DFT results

## the gas-phase dissociative ionization e⁻ + InPhCl2 → InCl2⁺ + Ph + 2 e⁻
PBE0-D3(BJ)//ωB97X-D3(BJ) results
remark: not checked against measurements
Eth (thermochemical, 0 K): 11.11 eV

## gas-phase dissociative electron attachment e⁻ + As(OMe)3 → As(OMe)2⁻ + OCH3
PBE0-D3(BJ)//ωB97X-D3(BJ) results
remark: not checked against measurements
Eth (thermochemical, 0 K): 2.23 eV

## dissociative electron ionisation of an isolated MoF3 molecule into MoF2⁺, atomic fluorine and 2 outgoing electrons
r²SCAN-D4//ωB97X-D3(BJ) results
remark: not checked against measurements
Eth (thermochemical, 0 K): 14.36 eV

## gas-phase ion-pair formation e⁻ + Hf(NMe2)(OEt) → Hf(NMe2)⁺ + OEt⁻ + e⁻
B2GP-PLYP-D3(BJ)//ωB97X-D3(BJ) results
remark: not checked against measurements
Eth (thermochemical, 0 K): 9.47 eV

## gas-phase dissociative electron attachment e⁻ + SiMe(OEt) → SiMe + OEt⁻
CCSD(T)//ωB97X-D3(BJ) results
remark: not checked against measurements
Eth (thermochemical, 0 K): 3.10 eV

## gas-phase ion-pair formation e⁻ + HfCl(OMe)2 → Hf(OMe)2⁺ + Cl⁻ + e⁻
B2GP-PLYP-D3(BJ)//ωB97X-D3(BJ) results
remark: not checked against measurements
Eth (thermochemical, 0 K): 7.72 eV

## gas-phase dissociative electron attachment e⁻ + Zr(NMe2) → Zr⁻ + NMe2
r²SCAN-D4//ωB97X-D3(BJ) results
remark: not checked against measurements; a ground state's spin is unsure; an atom's spin-orbit lowering may be too small
Eth (thermochemical, 0 K): 2.74 eV

## gas-phase dissociative ionization e⁻ + Se(NH2)(NEtMe) → Se(NEtMe) + NH2⁺ + 2 e⁻
B2GP-PLYP-D3(BJ)//ωB97X-D3(BJ) results
remark: not checked against measurements
Eth (thermochemical, 0 K): 13.19 eV

## gas-phase ion-pair formation e⁻ + ZrCpF → ZrCp⁺ + F⁻ + e⁻
r²SCAN-D4//ωB97X-D3(BJ) results
remark: not checked against measurements
Eth (thermochemical, 0 K): 9.07 eV

## gas-phase ion-pair formation e⁻ + GeMe2(NH2)2 → GeMe2(NH2)⁺ + NH2⁻ + e⁻
PBE0-D3(BJ)//ωB97X-D3(BJ) results
remark: not checked against measurements
Eth (thermochemical, 0 K): 9.00 eV

## dissociative electron attachment to gas-phase GeHF2Cl yielding GeF2Cl⁻ + H
r²SCAN-D4//ωB97X-D3(BJ) results
remark: not checked against measurements
Eth (thermochemical, 0 K): -0.32 eV

## the gas-phase dissociative ionization e⁻ + SiHF2Br → SiHFBr + F⁺ + 2 e⁻
B2GP-PLYP-D3(BJ)//ωB97X-D3(BJ) results
remark: not checked against measurements
Eth (thermochemical, 0 K): 24.06 eV

## dissociative electron ionisation of an isolated InI2 molecule into InI⁺, atomic iodine and 2 outgoing electrons
ωB97M-V//ωB97X-D3(BJ) results
remark: not checked against measurements
Eth (thermochemical, 0 K): 9.68 eV

## gas-phase dissociative electron attachment e⁻ + Ta(NtBu)(NMe2)3 → Ta(NtBu)(NMe2)2 + NMe2⁻
B2GP-PLYP-D3(BJ)//ωB97X-D3(BJ) results
remark: not checked against measurements
Eth (thermochemical, 0 K): 3.65 eV

## gas-phase dissociative ionization e⁻ + Ti(NMe2)(OH) → Ti(OH)⁺ + NMe2 + 2 e⁻
ωB97M-V//ωB97X-D3(BJ) results
remark: not checked against measurements; unsure, as CCSD(T) disagrees
Eth (thermochemical, 0 K): 9.88 eV

## Cl⁻ + MoF⁺ ion-pair channel of gas-phase MoFCl under electron impact
B2GP-PLYP-D3(BJ)//ωB97X-D3(BJ) results
remark: not checked against measurements
Eth (thermochemical, 0 K): 8.50 eV